Simulation summary

Crystal  Symmetry  Case  Method  Remark  Isotropic ⁹¹Zr HFCC [MHz]
monoclinic ZrO2  P21/c  Si on Zr's site next to Si on Zr's site, charge -1, spin 1/2, about C1 symmetry, nucleus: Zr with 7 O at 2.02 to 2.29 Å, 3.26 Å from the atom with the most spin  r²SCAN on HSE06 geometries  hardly checked against measurements for such a metal; this charge is never the stable one; much of the isotropic part may be the PAW potential's error; the isotropic part is numerically unsure by about 3 MHz; the orbital term is left out, and may be large; the isotropic part lacks core polarization; in a test radical the isotropic part was over 25% off the all-electron value  18.7